Computed values

Compound, Space group, System, Method, Remark, Result
SnSi4C, Imm2, at 8 GPa, DFT-r2SCAN, -, DOS within ~0.2 eV of E_F 0.213 states/eV per atom
rhombohedral ThLiNTe, "R-3m, #166", -, DFT-PBEsol, -, calculated minimum direct band gap 1.098 eV
tetragonal AgLaOSe, "P4/nmm, #129", -2% uniaxial strain along [001], vdW-DF2, doubtful: the cell isn't fully relaxed, lowest optical-branch frequency at the BZ center (negative for an imaginary mode) 16.43 cm-1
cubic Sc4PN3, "Pm-3m, #221", -, DFT-r2SCAN, doubtful: the cell and its end members may not have kept one structure, enthalpy of mixing ΔH_mix from the Fm-3m end members ScN and ScP 378.0 meV/atom